Calculated properties

With r2SCAN-D4//ωB97X-D3(BJ), we obtain for gaseous TiBr3 (name: titanium tribromide) a vertical IE of 8.53 eV.
With ωB97M-V//ωB97X-D3(BJ), we obtain for the gas-phase dissociation AlMe(NCO)⁺ → AlMe + NCO⁺ (remark: not checked against measurements) a ΔE$_{diss}$(0 K) of 8.60 eV.
Calculations on the reaction Ir(CH2CHCH2)* + O* → Ir* + CH2CH(CH2)O* on Ir(111) with optB88-vdW//rev-vdW-DF2 (remark: this method puts whole depositions too far uphill) yield a reaction energy with each species adsorbed separately of 0.94 eV.
Calculations on rutile TiO2 with 1 Zn for Ti and 1 O vacancy in 8 formula units (lowest arrangement found, stress-free, space group Cm, the ideal rutile cell's axes a ≤ b, single domain at 0 K and fixed strain) with r2SCAN+rVV10 with PBEsol's Born charges and ε∞ (remark: this method missed its lab check; the cell is polar, so this may be a frozen ferroelectric's response; undoped rutile TiO2 comes out much too soft) yield a smallest principal static dielectric constant ε$_{s}$,min of 56.4, a median eigenvalue of the static permittivity tensor ε$_{s}$ of 66.6 and a static dielectric constant κ along the highest-permittivity principal axis of 95.9.
Calculations on an intermediate of the gas-phase silylation Pt(acac)2 + SiH4 → Pt(SiH3)(acac) + Hacac (singlet, whose only reacting bonds are the old Pt-O and the new Pt-Si; Hacac: acetylacetone (enol), acac: acetylacetonate) with PBE0-D3(BJ)//ωB97X-D3(BJ) (remark: not checked against measurements) yield a relative enthalpy ΔH at 298 K (isolated reactants taken as zero) of -38.5 kJ/mol.
With r2SCAN ΔSCF, we obtain for an O atom (of a hydroxyl; neighbours Zn at 1.99 Å (which has 4 O), Zn at 2.13 Å (4 O), In at 2.29 Å (6 O); H at 0.989 Å; 0.99 Å from the defect) at interstitial H (charge +1; as a hydroxyl; nearest metals Zn at 2.5 Å, Zn at 2.5 Å, In at 2.7 Å, In at 2.9 Å and Zn at 3.1 Å) in In-Zn-O in the amorphous phase (In:Zn at. ratio 1:2) (remark: a learned potential made the glass; includes a lasting rearrangement of the glass; without the cell's charged background, about 0.2 eV higher per unit of positive charge) an O 1s core-level shift (CLS) from the mean O binding energy in the pristine film of 1.85 eV.
With one-shot HSE06 on r2SCAN+rVV10 orbitals and geometries, we obtain for a Pca2_1 Hf$_{0.5}$Zr$_{0.5}$O$_{2}$ (111) slab in vacuum (5 cation layers) (polar axis: c, ordering: alternate Hf and Zr planes, adsorbates per 45 Å²: 1 OH⁻ on positive face, 1 H⁺ on negative face) (remark: this method missed its lab check; sensitive to the arrangement of H; the k-mesh can miss a band edge) an IE from the bulk valence band edge (P⁺ face) of 7.72 eV and a depth of the bulk valence band maximum below the vacuum level of the negative polar face of 7.17 eV.
With ωB97M-V//ωB97X-D3(BJ), we obtain for the gas-phase dissociation SnCl4(thf)⁻ (in loosely held pieces) → SnCl4⁻ + THF (thf: tetrahydrofuran) (remark: not checked against measurements) a ΔE$_{diss}$(0 K) of 0.32 eV.
With PBE0-D3(BJ)//ωB97X-D3(BJ), we obtain for the gas-phase dissociative ionization e⁻ + Al(tBu)3 → Al(tBu)2⁺ + tBu + 2 e⁻ (remark: not checked against measurements) a thermodynamic energy threshold E$_{thr}$ at 0 K of 8.46 eV.
With B3LYP-D4/C-PCM with no outer waters, we obtain for aqueous [Cu(C4H4NO2)(H2O)4]⁺ (square pyramidal, doublet, ligand bound by 1 amide N; ligand, in any protonation state: succinimidate) an O-H bond distance (most positive H) of 0.972 Å, a zero-point energy of 474.7 kJ/mol and a coordination number of Cu of 5.
Calculations on Mo(CO)5/t-MoSi2(112) (Si-terminated) with rev-vdW-DF2 yield a sum of net atomic Bader charges over the adsorbate of -0.17 e, an adsorbate-induced work function change, one adsorbate per 1.65 nm² of 0.27 eV and a largest harmonic frequency of the adsorbed species of 2035 cm^-1.
Calculations on the point defect Ni$_\text{W}$ in tungstenite (tungsten disulfide) (P6$_{3}$/mmc, No. 194) (optimal growth conditions for doping, Ni at -0.71 eV and W at -2.04 eV on a chemical-potential scale where the pure elements are 0) with r2SCAN+rVV10 with HSE06 band edges (remark: not checked against measurements) yield a formation energy (charge +1, Fermi level at VBM) of 3.12 eV, a formation energy (charge 0, Fermi level at VBM) of 3.12 eV and a formation energy (charge -3, Fermi level at VBM) of 6.99 eV.
With PBEsol on r2SCAN+rVV10 geometries, we obtain for a proton forming a bond with one N atom in the 180° (10$\bar{1}$0) domain wall of wurtzite-structured GaN (zigzag inversion domain wall IDB*, defect charge +1, one defect in every 99 Å² of wall plane, wall held planar throughout its motion) (remark: not checked against measurements) an activation energy for motion of an equal area of pristine domain wall of 3.305 eV.
With LDA, we obtain for a (001) superlattice of perovskite SrTiO3 and SrSnO3 (1 and 1 cation planes in turn, stress-free, space group P1, pseudocubic axes a ≤ b, single domain at 0 K and fixed strain) (remark: the same calculation in r2SCAN+rVV10 missed its lab check; functionals disagree on how polar it is; the cell is polar, so this may be a frozen ferroelectric's response; its symmetry isn't settled; omits the quantum motion that keeps real SrTiO3 non-polar) a k value normal to the layers between fields of ±1 MV/cm of 31.2, a polarization induced by 1 MV/cm (normal to the layers, in the stiffer sense) of 2.60 μC/cm², an energy density stored at 1 MV/cm (normal to the layers, in the stiffer sense) of 1.29 J/cm³, a polarization induced by 1 MV/cm (normal to the layers, in the softer sense) of 2.75 μC/cm² and an energy density stored at 1 MV/cm (normal to the layers, in the softer sense) of 1.32 J/cm³.
Calculations on InAs (F-43m) at a substitutional S doping level of 2.8×10²⁰ cm⁻³ (As-site dopant fraction x = 1.56%) (periodically arranged neutral impurities, cell dimensions from r2SCAN+rVV10 for the undoped crystal, no spin-orbit interaction) with r²SCAN (remark: not checked against measurements) yield a cell volume times rms matrix element of the dopant potential between conduction states separated by 0.45 Å⁻¹ and lying 1.25 eV from the band edge of 110 eV Å³.
Calculations on an Al atom (bonded to 3 Cl, and to N of the surface) of intact adsorbed AlCl3 on Si$_{3}$N$_{4}$ (amorphous, 4.3 NH$_{2}$ + 4.3 NH per nm²) (surface coverage 0.86 nm⁻²) with r2SCAN+rVV10 (remark: one small patch, and a learned potential made the glass; the surface is metastable, as it has a lower form) yield a d$_{min}$(Al–Cl) of 2.11 Å, a max. Al-Cl bond distance of 2.15 Å, an Al–N bond length to the surface of 1.91 Å and a Δz above the uppermost heavy atom of the adsorbate-free surface of 0.8 Å.
Calculations on the first transition state in the aqueous cleavage of the Si-C bond of SiF3-CH(SiH3)2 (a cluster model of SiC or SiCO) by F⁻ (3 further explicit waters, etchant at 1 mol/L, associative path; at this point: Si-F forms and Si-O forms) with ωB97M-V/SMD//B3LYP-D4 yield a Wiberg bond index of the Si–C bond to the leaving group of 0.74, an intrinsic atomic orbital partial charge on the central silicon atom of 1.93 e and an IAO charge q(C) of the leaving atom of -1.31 e.
With transition-state theory on r2SCAN+rVV10, we obtain for the reaction C4H10O3P* → C4H10O2P* + O* at a full inhibitor layer of butylphosphonic acid (bound by BuPO3H2 → PC4H10O3* + ½ H2; 5.9 per nm²) on bare Mo(110) slab (A = 1.54 nm² per cell) (remark: this method missed its lab check on layers' densities and losses; a structure isn't fully relaxed; other bonds change too) an activation energy of the forward reaction from the local Arrhenius slope at 250 °C of 1.77 eV, a decadic logarithm of the prefactor k$_{0}$ (in s⁻¹) for the forward step at 250 °C of 13.4, a 250 °C rate constant in the forward direction, as log10(k/s⁻¹) of -3.7 and a log10 of the forward rate per site in s⁻¹ at 250 °C, ignoring the reverse reaction of -3.7.
Calculations on the O atom (of those within 4 Å) whose 1s level changes most at an O vacancy holding one H (charge +1) in amorphous Ga-Zn oxide (Ga:Zn = 1:1) with LAK ΔSCF on r2SCAN geometries (remark: not checked against measurements; a learned potential made the glass; without the cell's charged background, about 0.2 eV higher per unit of positive charge; some sites include a lasting rearrangement of the glass) yield an average O 1s chemical shift from the mean oxygen binding energy in the defect-free film (6 sites) of 0.34 eV, an O 1s BE shift vs. the defect-free film's O mean (lowest of 6 sites) of 0.08 eV and an O 1s core-level binding energy shift relative to the O average in the defect-free film (maximum over 6 sites) of 0.80 eV.
Calculations on polar orthorhombic (Pca21) ZrO2 with Ge on 6.25% of the cation sites (stress-free, one quasi-random Zr30Ge2O64 cell, uniform polarization reversal with the polar and spacer layers swapping roles) with GGA-PBEsol (remark: not checked against measurements) yield a barrier height for polarization switching of 16.4 meV per formula unit, an energy difference between the reversed and initial states at fixed dopant positions of 0.0 meV per formula unit and a spontaneous polarisation along c, taken as half the switched charge of 44.8 μC/cm².
With RPBE//r2SCAN+rVV10, we obtain for the reaction Si-H* + SiH3(NiPr2) → Si-SiH3* + HNiPr2 (ligand exchange on a hydrogen-ended surface) on silicon (100)-(2×1) surface, dimer dangling bonds each saturated by one H (A = 1.18 nm² per surface cell) (remark: not checked against measurements) a binding energy before reaction (negative if bound) of 0.31 eV, a reaction energy after desorption of the gaseous product, relative to the separated reactants of -0.12 eV, a reaction energy from separated reactants to adsorbed products, before desorption of 0.27 eV and an E$_{des}$ of the gaseous product of -0.39 eV.
Calculations on an O vacancy–N complex near the amorphous Al$_{2}$O$_{3}$/bixbyite In$_{2}$O$_{3}$(001) interface (in bixbyite In$_{2}$O$_{3}$, 7.3 Å from interface 1) with HSE (remark: one site in one model; includes a wider rearrangement of the stack; not checked against measurements) yield a binding energy relative to an isolated N atom (positive when bound) with the Fermi level at the valence band maximum of bixbyite In$_{2}$O$_{3}$ of 2.68 eV.
With HSE, we obtain for amorphous InGaZnO$_{4}$ with one added water molecule (intact or forming two hydroxyl groups) (at a site beside a void where it rests at charge 0 as two hydroxyls, with O bonded to Zn at 2.09 Å, In at 2.16 Å, In at 2.56 Å, and O bonded to In at 2.16 Å, In at 2.18 Å, Fermi level at the conduction band minimum, against water vapour) (remark: a learned potential made the glass; not checked against measurements, and a related check on crystals missed; without dispersion; one site in one model) a formation energy at charge 0 of -0.66 eV.
With optB86b-vdW on r2SCAN geometries, we obtain for sodium diffusing by the vacancy mechanism in ruthenium (P6$_{3}$/mmc, No. 194) (on the Ru sublattice, in a pair with one Ru vacancy) (remark: the same calculation in r2SCAN missed its lab check on differences between solutes) an activation energy for diffusion including vacancy formation, thermal equilibrium vacancies of 4.62 eV and an activation energy of diffusion at a fixed vacancy concentration of 1.69 eV.
With ωB97M-V/SMD//B3LYP-D4, we obtain for the intermediate in the aqueous oxidation of the Si-H bond of Si(OSiH3)3-H (a cluster model of silicon's native oxide) by peracetic acid with HF (3 further explicit waters, etchant at 1 mol/L, its parts already together, multistep oxidation; at this point: adduct) a Wiberg bond index of the Si–H bond to the leaving group of 0.80, an intrinsic atomic orbital partial charge on the central silicon atom of 1.61 e and an IAO charge q(H) of the leaving atom of -0.22 e.
Calculations on CuBe (Pm$\bar{3}$m, No. 221) with PBEsol + Boltzmann transport with electron-phonon scattering (remark: the same calculation in r2SCAN missed its lab check on Hall coefficients for a constant mean free path) yield an ordinary R$_{H}$ at 295 K (low-field limit, negative if electron-like) of 0.366 ×10⁻¹⁰ m³/C and a phonon-limited Hall mobility μ$_{H}$ at 295 K of 9.2 cm²/(V s).
Calculations on gaseous SiMe(NH2)2 (name: diamido(methyl)silicon) with ωB97M-V//ωB97X-D3(BJ) yield a Si 3p AO contribution to the ionized MO (vertical ionization) of 43 %, a N 2p AO contribution to the ionized MO (vertical ionization) of 20 %, a Si 3s AO contribution to the ionized MO (vertical ionization) of 17 %, a H 1s AO contribution to the ionized MO (vertical ionization) of 6 %, a C 2p AO contribution to the ionized MO (vertical ionization) of 5 % and a proportion of the orbital vacated on vertical ionisation lying outside the occupied shells of the free atoms of 6 %.
Calculations on the gas-phase dissociation GaCpCl2 → GaCpCl + Cl with r2SCAN-D4//ωB97X-D3(BJ) (remark: not checked against measurements) yield a dissociation energy at 0 K of 4.13 eV.
With r²SCAN, we obtain for lithium tantalate (R3c, No. 161) (LiNbO$_{3}$-type, (0001)[2$\bar{1}$$\bar{1}$0] shear, other stress components relaxed) a modulus of rigidity at low strain of 99 GPa.
Calculations on an O atom (bonded to 2 In and 2 Ga; 2.79 Å from the defect) at an O vacancy (charge 0; the missing O was bonded to 1 Ga and 3 Zn; nearest metals Ga at 1.4 Å, Zn at 1.7 Å, Zn at 2.0 Å, Zn at 2.2 Å and In at 2.9 Å) in amorphous In-Ga-Zn oxide (In:Ga:Zn = 1:1:2) with HSE06 on r2SCAN geometries (remark: such values missed their lab check; a learned potential made the glass) yield a ¹⁷O C_Q of -1.31 MHz.
Calculations on the point defect Si$_\text{i}$ in monoclinic zirconia (P2$_{1}$/c, No. 14) (atoms exchanged with reservoirs of the pure elements) with HSE (remark: a lower state may be missing; not checked against measurements) yield a formation energy for E$_{F}$ in the middle of the band gap of -0.54 eV, a thermodynamically stable charge state at E$_{F}$ = E$_{VBM}$ + E$_{g}$/2 of 4 e, a formation energy (charge +4, Fermi level at VBM) of -11.07 eV, a formation energy (charge +2, Fermi level at VBM) of -4.13 eV and a formation energy (charge 0, Fermi level at VBM) of 5.02 eV.
With PBE0-D3(BJ)//ωB97X-D3(BJ), we obtain for gaseous B(CO) (name: carbonylboron) a ΔE$_{el}$(quartet → doublet) of 0.56 eV.